DFT results

| Crystal | Symmetry | System | Functional | Remark | Result |
|---|---|---|---|---|---|
| TaW₂SnSe₃S₅ | P3m1 | +0.8% biaxial strain in the (0001) plane | rev-vdW-DF2 | doubtful: it includes the strain energy of another functional's geometry | E(ε) − E(0) -0.726 meV/atom |
| WRe2S3Se3 | - | sheet, -1% biaxial strain in its plane | DFT (PBE) | - | E(ε) − E(0) 2.501 meV/atom; mean in-plane 2D stress (positive = tensile) -1.323 N/m |
| Ba₃IrMn₂O₉ | R3m | -4.5% biaxial strain in the (0001) plane, other dimensions held | MACE-MPA-0 (machine-learned potential) | - | E(ε) − E(0) 39.62 meV/atom; average in-plane stress (tensile positive) -11.21 GPa |
| NbTi₃Si₂Ge₂ | Pmmm | +1.5% uniaxial strain along [010] | PET-OMat-S (machine-learned potential) | - | E(ε) − E(0) 1.194 meV/atom; σ (uniaxial, tension positive) 1.692 GPa |